Task: estimate the GGA-PBEsol result for Cd5S2Se2Te (space group R3m).
Answer: lowest zone-center optical phonon frequency (negative if imaginary) 21.78 cm⁻¹, direction-averaged lattice contribution to the thermal conductivity at 300 K 3.590 W m⁻¹ K⁻¹, lattice contribution to the thermal conductivity normal to the c axis at 300 K 4.118 W m⁻¹ K⁻¹ and Tr(κL)/3 at 300 K with zero isotopic mass variance 3.646 W m⁻¹ K⁻¹

Task: estimate the rSCAN result for orthorhombic MgVO3 (space group Cmcm) (under uniaxial strain of -2% in the [001] direction).
Answer: net magnetization 0.20 Bohr magnetons per atom

Q: What does r²SCAN give for trigonal In3Al3P2Sb4 (space group P3m1) (at p = 6 GPa)?
A: The cell parameter a is 4.203 Å, the unit-cell edge length c is 20.87 Å, the mass density is 5.067 g/cm3, the average nearest-neighbour interatomic distance is 2.519 Å, the shortest Al nearest-neighbour distance is 2.327 Å and the maximum first-shell Al–neighbour separation r_max is 2.602 Å.

Task: estimate the r2SCAN+SOC result for Mg2ScPd3 (space group P4/mmm) (+3% uniaxial strain along [110], other dimensions held).
Answer: calculated bandgap energy 0.00 eV

Task: estimate the optB88-vdW result for monoclinic RbTaSI4 (space group C2) (remark: without LO-TO splitting).
Answer: highest Γ-point phonon frequency 446 cm⁻¹

Q: What does r²SCAN give for Hf3ZrC (space group Pm-3m)?
A: The mass density is 11.18 g/cm3, the average nearest-neighbour interatomic distance is 2.469 Å, the cell parameter a is 4.561 Å and the mean distance between the carbon site and the 6 closest atoms is 2.280 Å.

Q: What does HSE give for monoclinic NaAuS2 (space group C2/m) (remark: doubtful: it includes the strain energy of another functional's geometry)?
A: The ΔEf is -0.51 eV/atom.

Q: What does rev-vdW-DF2 give for monoclinic In2GaAlAs3P (space group Cm)?
A: The calculated bandgap energy is 0.36 eV.

Q: What does r²SCAN give for tetragonal Fe2RuGa3 (space group P4/mmm) (remark: doubtful: it relaxed to a cell whose proportions differ from the given one's by over 8%)?
A: The lowest zone-center optical phonon frequency (negative if imaginary) is 85.21 cm⁻¹.

Q: What does HSE give for InGa2Al2P5 (space group I-4m2) (on the lattice of InGa2Al2As5) (remark: without LO-TO splitting)?
A: The highest Γ-point phonon frequency is 410 cm⁻¹.

Task: estimate the mTASK result for rhombohedral Ti2Ru3Bi2 (space group R3m).
Answer: effective mass of electrons 0.48 m_e

Q: What does PET-OMAD-S (machine-learned potential) give for tetragonal PdB (space group P4/nmm)?
A: The volume per atom is 10.9 A^3/atom.

Q: What does GGA-PBEsol give for Mg2LaAgF8 (space group I4/mmm)?
A: The effective mass of electrons is 0.56 m_e.

Q: What does PBEsol+DMFT give for tetragonal Mn3FeAl4 (space group P4/mmm) (-1.5% biaxial strain parallel to (110))?
A: The maximum long-time d-shell magnetic moment in the paramagnetic phase is 2.044 μB and the largest unscreened (instantaneous) d-shell local moment is 2.606 μB.

Task: estimate the GGA-PBEsol result for orthorhombic Fe2BiSbO8 (space group Immm) (under uniaxial strain of +2.4% in the [100] direction).
Answer: net magnetization 0.00 Bohr magnetons per atom

Q: What does MACE-MPA-0 (machine-learned potential) give for orthorhombic Nb2Pd3 (space group Immm) (under uniaxial strain of -1.5% in the [010] direction)?
A: The total energy per atom referenced to zero strain is 1.643 meV atom⁻¹ and the uniaxial stress (tension positive) is -2.132 GPa.

Task: estimate the GGA-PBEsol result for Pd6In3Hf2Ga (space group Cmmm).
Answer: lowest zone-center optical phonon frequency (negative if imaginary) 32.56 cm⁻¹

Q: What does GGA-PBEsol give for tetragonal Ag2SeI4 (space group I4/m)?
A: The static dielectric constant ε0 is 12.8.

Task: estimate the r2SCAN+D4 result for Ag3PS4 (space group Pmn21).
Answer: ΔEf -0.32 eV/atom

Q: What does HSE give for monoclinic Ba3SiSe3SO (space group Cm)?
A: The calculated bandgap energy is 3.62 eV.

Task: estimate the PET-OMat-S (machine-learned potential) result for monoclinic RbAg2AuS2 (space group C2/m).
Answer: ΔEf -0.49 eV/atom

Q: What does HSE03 give for monoclinic CaSe2 (space group C2/m)?
A: The calculated lowest direct band-gap energy E_dir is 0.726 eV.

Task: estimate the GGA-PBEsol result for tetragonal Sr2AlNbO6 (space group I4/m) (under uniaxial strain of +1.2% in the [110] direction).
Answer: calculated bandgap energy 3.02 eV

Q: What does PBEsol+DMFT give for trigonal TaNbMo2C2 (space group P3m1)?
A: The calculated bandgap energy is 0.00 eV.

Q: What does rVV10 give for Sb2Se2Te (space group R3m) (-3% uniaxial strain along [0001])?
A: The lowest zone-center optical phonon frequency (negative if imaginary) is 46.14 cm⁻¹.

Task: estimate the GGA-PBEsol result for orthorhombic WMoRu5Ag (space group Amm2).
Answer: volume per atom 14.1 A^3/atom

Q: What does r²SCAN give for InS (space group Pnnm)?
A: The static dielectric constant ε0 is 13.6.

Task: estimate the PET-OMAD-S (machine-learned potential) result for D022 VNi3 (space group I4/mmm) (+1.5% biaxial strain in the (001) plane).
Answer: total energy per atom referenced to zero strain 4.450 meV atom⁻¹ and mean in-plane stress σ∥ (positive = tensile) 4.310 GPa

Task: estimate the GGA-PBEsol result for orthorhombic BiPO4 (space group Cmcm) (at p = 4 GPa).
Answer: calculated lowest direct band-gap energy E_dir 4.170 eV

Q: What does HSE12s give for C16 Zr2Ni (space group I4/mcm)?
A: The density of states N(E) averaged over approximately EF ± 0.2 eV is 0.673 states/eV per atom.

Task: estimate the LDA result for trigonal In2Ga2NSb3 (space group P3m1) (at the lattice parameters of In2Al2NSb3).
Answer: density of states N(E) averaged over approximately EF ± 0.2 eV 0.198 states/eV per atom

Q: What does MACE-MPA-0 (machine-learned potential) give for SrAg2GaGe (space group I4mm)?
A: The lowest zone-center optical phonon frequency (negative if imaginary) is 53.00 cm⁻¹.